Computed values

r2SCAN+rVV10 predicts that a lone W adatom on stepped Ag(111) at the B step (triangular microfacet) (remark: this method missed its lab check on barriers; the adatom is metastable, as it's lower once it enters or rearranges the surface; it may sink or react before it hops) has a hop barrier on the terrace at the top of the step of 0.019 eV, a barrier for adatom descent by rolling over the step edge, from the upper-edge site of 0.495 eV, an additional step-edge barrier for hopping down, taken as descent saddle energy minus terrace saddle energy of 0.492 eV, an energy barrier for an adatom at the upper step edge to descend by exchange with a step-edge atom of 0.011 eV and an ESB for descent by exchange (descent transition state relative to terrace transition state) of 0.008 eV. r2SCAN+rVV10 predicts that a single Ni adatom at a close-packed step of fcc Co(100) (remark: this method missed its lab check on barriers) has a hop barrier on the terrace at the top of the step of 0.586 eV, a diffusion barrier for hopping along the lower step edge of 0.349 eV, a barrier for adatom descent by rolling over the step edge, from the upper-edge site of 0.768 eV, an additional step-edge barrier for hopping down, taken as descent saddle energy minus terrace saddle energy of 0.202 eV, an energy barrier for an adatom at the upper step edge to descend by exchange with a step-edge atom of 0.618 eV and an ESB for descent by exchange (descent transition state relative to terrace transition state) of 0.053 eV. RPBE predicts that a single Ir adatom at a square-microfacet (A-type) step on the Os(0001) surface (remark: the same calculation in r2SCAN+rVV10 missed its lab check on barriers) has a hop barrier on the terrace at the top of the step of 0.740 eV, a diffusion barrier for hopping along the lower step edge of 1.352 eV, a barrier for adatom descent by rolling over the step edge, from the upper-edge site of 0.612 eV, an additional step-edge barrier for hopping down, taken as descent saddle energy minus terrace saddle energy of -0.454 eV, an energy barrier for an adatom at the upper step edge to descend by exchange with a step-edge atom of 1.035 eV and an ESB for descent by exchange (descent transition state relative to terrace transition state) of -0.031 eV. DFT-PBEsol predicts that a lone Pt adatom on stepped Rh(111) at the B step (triangular microfacet) (remark: the same calculation in r2SCAN+rVV10 missed its lab check on barriers) has a hop barrier on the terrace at the top of the step of 0.215 eV, a diffusion barrier for hopping along the lower step edge of 0.837 eV, a barrier for adatom descent by rolling over the step edge, from the upper-edge site of 0.557 eV, an additional step-edge barrier for hopping down, taken as descent saddle energy minus terrace saddle energy of 0.339 eV, an energy barrier for an adatom at the upper step edge to descend by exchange with a step-edge atom of 0.455 eV and an ESB for descent by exchange (descent transition state relative to terrace transition state) of 0.237 eV. DFT-PBEsol predicts that a single Al adatom at an A step (with a square microfacet) of Pd(111) (remark: the same calculation in r2SCAN+rVV10 missed its lab check on barriers; the adatom is metastable, as it's lower once it enters or rearranges the surface) has a hop barrier on the terrace at the top of the step of 0.163 eV, a diffusion barrier for hopping along the lower step edge of 0.608 eV, a barrier for adatom descent by rolling over the step edge, from the upper-edge site of 0.625 eV, an additional step-edge barrier for hopping down, taken as descent saddle energy minus terrace saddle energy of 0.549 eV, an energy barrier for an adatom at the upper step edge to descend by exchange with a step-edge atom of 0.127 eV and an ESB for descent by exchange (descent transition state relative to terrace transition state) of 0.051 eV. RPBE predicts that a stepped Ni(100) surface with a single In adatom at a close-packed step (remark: the same calculation in r2SCAN+rVV10 missed its lab check on barriers) has a hop barrier on the terrace at the top of the step of 0.220 eV, a diffusion barrier for hopping along the lower step edge of 0.181 eV, a barrier for adatom descent by rolling over the step edge, from the upper-edge site of 0.380 eV, an additional step-edge barrier for hopping down, taken as descent saddle energy minus terrace saddle energy of 0.215 eV, an energy barrier for an adatom at the upper step edge to descend by exchange with a step-edge atom of 0.904 eV and an ESB for descent by exchange (descent transition state relative to terrace transition state) of 0.739 eV. RPBE predicts that a single Cr adatom at a square-microfacet (A-type) step on the Au(111) surface (remark: the same calculation in r2SCAN+rVV10 missed its lab check on barriers) has a hop barrier on the terrace at the top of the step of 0.096 eV, a diffusion barrier for hopping along the lower step edge of 0.440 eV, a barrier for adatom descent by rolling over the step edge, from the upper-edge site of 0.341 eV, an additional step-edge barrier for hopping down, taken as descent saddle energy minus terrace saddle energy of 0.267 eV, an energy barrier for an adatom at the upper step edge to descend by exchange with a step-edge atom of 0.037 eV and an ESB for descent by exchange (descent transition state relative to terrace transition state) of -0.038 eV.